CrAlBi₂O₆ (No. 146) by r2SCAN+U => rms displacement of Bi along c at 298 K 0.068 Å, u_rms of Bi perpendicular to c at 298 K 0.079 Å, rms displacement of Al along c at 298 K 0.065 Å, u_rms of Al perpendicular to c at 298 K 0.063 Å, rms displacement of Cr along c at 298 K 0.059 Å, u_rms of Cr perpendicular to c at 298 K 0.057 Å
AlZnSbTe (No. 160) by r2SCAN+rVV10 => rms displacement of Zn along c at 298 K 0.116 Å, u_rms of Zn perpendicular to c at 298 K 0.126 Å, rms displacement of Al along c at 298 K 0.109 Å, u_rms of Al perpendicular to c at 298 K 0.106 Å, rms displacement of Sb along c at 298 K 0.103 Å, u_rms of Sb perpendicular to c at 298 K 0.099 Å
CaSiF₆ (calcium hexafluorosilicate) (No. 148) by r2SCAN => rms displacement of Ca along c at 298 K 0.102 Å, u_rms of Ca perpendicular to c at 298 K 0.109 Å, rms displacement of Si along c at 298 K 0.090 Å, u_rms of Si perpendicular to c at 298 K 0.099 Å, rms displacement of F along c at 298 K 0.145 Å, u_rms of F perpendicular to c at 298 K 0.144 Å
Sc4As3S (Cmmm) by r2SCAN => rms displacement u_rms of Sc along [100] at T = 298 K 0.082 Å, root mean square displacement (RMSD) of Sc along the crystallographic b axis at 298 K 0.079 Å, rms displacement of Sc along c at 298 K 0.082 Å, rms displacement u_rms of As along [100] at T = 298 K 0.072 Å, root mean square displacement (RMSD) of As along the crystallographic b axis at 298 K 0.070 Å, rms displacement of As along c at 298 K 0.072 Å
VZn₂N₃ (No. 36) by r2SCAN => rms displacement u_rms of Zn along [100] at T = 298 K 0.079 Å, root mean square displacement (RMSD) of Zn along the crystallographic b axis at 298 K 0.078 Å, rms displacement of Zn along c at 298 K 0.082 Å, rms displacement u_rms of V along [100] at T = 298 K 0.060 Å, root mean square displacement (RMSD) of V along the crystallographic b axis at 298 K 0.058 Å, rms displacement of V along c at 298 K 0.061 Å
Sr2MnMoO6 (P21/c) by r2SCAN+U => rms displacement u_rms of Sr along [100] at T = 298 K 0.090 Å, root mean square displacement (RMSD) of Sr along the crystallographic b axis at 298 K 0.095 Å, rms displacement of Sr along c at 298 K 0.091 Å, rms displacement u_rms of Mn along [100] at T = 298 K 0.075 Å, root mean square displacement (RMSD) of Mn along the crystallographic b axis at 298 K 0.075 Å, rms displacement of Mn along c at 298 K 0.077 Å
FeGeMoO₆ (No. 102) by r2SCAN+U => rms displacement of O along c at 298 K 0.062 Å, u_rms of O perpendicular to c at 298 K 0.070 Å
beta-zirconium nitride bromide by r2SCAN+rVV10 => rms displacement of Zr along c at 298 K 0.074 Å, u_rms of Zr perpendicular to c at 298 K 0.063 Å, rms displacement of N along c at 298 K 0.080 Å, u_rms of N perpendicular to c at 298 K 0.072 Å, rms displacement of Br along c at 298 K 0.086 Å, u_rms of Br perpendicular to c at 298 K 0.091 Å
NiV2O6 (P-1) by r2SCAN+U => rms displacement u_rms of Ni along [100] at T = 298 K 0.074 Å, root mean square displacement (RMSD) of Ni along the crystallographic b axis at 298 K 0.072 Å, rms displacement of Ni along c at 298 K 0.065 Å, rms displacement u_rms of V along [100] at T = 298 K 0.068 Å, root mean square displacement (RMSD) of V along the crystallographic b axis at 298 K 0.063 Å, rms displacement of V along c at 298 K 0.066 Å
Ba4CaMn2MoO12 (R3m) by r2SCAN+U => rms displacement of Ba along c at 298 K 0.105 Å, u_rms of Ba perpendicular to c at 298 K 0.091 Å, rms displacement of Ca along c at 298 K 0.071 Å, u_rms of Ca perpendicular to c at 298 K 0.072 Å, rms displacement of Mn along c at 298 K 0.066 Å, u_rms of Mn perpendicular to c at 298 K 0.070 Å
PrSr₂SbO₆ (No. 14) by r2SCAN => rms displacement u_rms of Sb along [100] at T = 298 K 0.056 Å, root mean square displacement (RMSD) of Sb along the crystallographic b axis at 298 K 0.055 Å, rms displacement of Sb along c at 298 K 0.055 Å, rms displacement u_rms of O along [100] at T = 298 K 0.094 Å, root mean square displacement (RMSD) of O along the crystallographic b axis at 298 K 0.095 Å, rms displacement of O along c at 298 K 0.096 Å
AlKSiS₄ (No. 82) by r2SCAN+rVV10 => rms displacement of S along c at 298 K 0.176 Å, u_rms of S perpendicular to c at 298 K 0.130 Å
MgBa₂Sb₂ (No. 72) by r2SCAN+rVV10 => rms displacement u_rms of Ba along [100] at T = 298 K 0.131 Å, root mean square displacement (RMSD) of Ba along the crystallographic b axis at 298 K 0.122 Å, rms displacement of Ba along c at 298 K 0.119 Å, rms displacement u_rms of Mg along [100] at T = 298 K 0.115 Å, root mean square displacement (RMSD) of Mg along the crystallographic b axis at 298 K 0.123 Å, rms displacement of Mg along c at 298 K 0.113 Å
Lu₃Gd₅O₁₂ (No. 24) by r2SCAN => rms displacement u_rms of Gd along [100] at T = 298 K 0.063 Å, root mean square displacement (RMSD) of Gd along the crystallographic b axis at 298 K 0.063 Å, rms displacement of Gd along c at 298 K 0.063 Å, rms displacement u_rms of Lu along [100] at T = 298 K 0.064 Å, root mean square displacement (RMSD) of Lu along the crystallographic b axis at 298 K 0.064 Å, rms displacement of Lu along c at 298 K 0.063 Å
CaI2·2H2O (C2/m) by r2SCAN+rVV10 => rms displacement u_rms of H along [100] at T = 298 K 0.320 Å, root mean square displacement (RMSD) of H along the crystallographic b axis at 298 K 0.235 Å, rms displacement of H along c at 298 K 0.323 Å, rms displacement u_rms of I along [100] at T = 298 K 0.162 Å, root mean square displacement (RMSD) of I along the crystallographic b axis at 298 K 0.227 Å, rms displacement of I along c at 298 K 0.171 Å
Zr3ZnN (Cmcm) by r2SCAN => rms displacement u_rms of N along [100] at T = 298 K 0.066 Å, root mean square displacement (RMSD) of N along the crystallographic b axis at 298 K 0.072 Å, rms displacement of N along c at 298 K 0.067 Å
KAgCO₃ (potassium silver carbonate) (No. 73) by r2SCAN => rms displacement u_rms of C along [100] at T = 298 K 0.108 Å, root mean square displacement (RMSD) of C along the crystallographic b axis at 298 K 0.118 Å, rms displacement of C along c at 298 K 0.100 Å, rms displacement u_rms of O along [100] at T = 298 K 0.133 Å, root mean square displacement (RMSD) of O along the crystallographic b axis at 298 K 0.141 Å, rms displacement of O along c at 298 K 0.111 Å
MoHfCa₂O₆ (No. 14) by r2SCAN+U => rms displacement u_rms of Mo along [100] at T = 298 K 0.053 Å, root mean square displacement (RMSD) of Mo along the crystallographic b axis at 298 K 0.052 Å, rms displacement of Mo along c at 298 K 0.053 Å, rms displacement u_rms of O along [100] at T = 298 K 0.080 Å, root mean square displacement (RMSD) of O along the crystallographic b axis at 298 K 0.080 Å, rms displacement of O along c at 298 K 0.082 Å
Ba₂SeS (No. 59) by r2SCAN+rVV10 => rms displacement u_rms of Ba along [100] at T = 298 K 0.099 Å, root mean square displacement (RMSD) of Ba along the crystallographic b axis at 298 K 0.102 Å, rms displacement of Ba along c at 298 K 0.100 Å, rms displacement u_rms of Se along [100] at T = 298 K 0.105 Å, root mean square displacement (RMSD) of Se along the crystallographic b axis at 298 K 0.102 Å, rms displacement of Se along c at 298 K 0.104 Å
SrCa2S3 (Immm) by r2SCAN => rms displacement u_rms of S along [100] at T = 298 K 0.089 Å, root mean square displacement (RMSD) of S along the crystallographic b axis at 298 K 0.091 Å, rms displacement of S along c at 298 K 0.089 Å
AuSe₂O₅ (No. 15) by r2SCAN+rVV10 => rms displacement u_rms of O along [100] at T = 298 K 0.123 Å, root mean square displacement (RMSD) of O along the crystallographic b axis at 298 K 0.126 Å, rms displacement of O along c at 298 K 0.135 Å
ScSr₂F₇ (No. 14) by r2SCAN => rms displacement u_rms of F along [100] at T = 298 K 0.116 Å, root mean square displacement (RMSD) of F along the crystallographic b axis at 298 K 0.106 Å, rms displacement of F along c at 298 K 0.104 Å
SmCrO3 (Pnma) by r2SCAN+U => rms displacement u_rms of Sm along [100] at T = 298 K 0.063 Å, root mean square displacement (RMSD) of Sm along the crystallographic b axis at 298 K 0.062 Å, rms displacement of Sm along c at 298 K 0.065 Å, rms displacement u_rms of Cr along [100] at T = 298 K 0.053 Å, root mean square displacement (RMSD) of Cr along the crystallographic b axis at 298 K 0.052 Å, rms displacement of Cr along c at 298 K 0.053 Å
Sb₂P₃O₁₂ (No. 148) by r2SCAN => rms displacement of Sb along c at 298 K 0.086 Å, u_rms of Sb perpendicular to c at 298 K 0.073 Å, rms displacement of P along c at 298 K 0.088 Å, u_rms of P perpendicular to c at 298 K 0.080 Å, rms displacement of O along c at 298 K 0.127 Å, u_rms of O perpendicular to c at 298 K 0.117 Å